When a Zn atom (bonded to 4 O; 2.65 Å from the defect) at an O vacancy (charge 0; the missing O was bonded to 2 In and 2 Zn; nearest metals In at 1.6 Å, Zn at 1.9 Å, In at 2.2 Å, Zn at 2.7 Å and In at 3.8 Å) in amorphous In-Zn oxide (In:Zn = 5:1) is calculated with LAK on r²SCAN geometries (remark: such values missed their lab check; a learned potential made the glass; it may ionize in a larger cell), the ⁶⁷Zn quadrupole coupling constant (C_Q) is 37.1 MHz.
When randomly distributed Nb_Rh substitutional defects in Rh in Fm-3m (5.8 defects per 100 lattice sites) is calculated with DFT-PBEsol, the smallest nearest-neighbour separation between niobium atoms is 2.90 Å, the smallest separation between any niobium atom and its nearest rhodium neighbour is 2.57 Å and the smallest nearest-neighbour separation between rhodium atoms is 2.60 Å.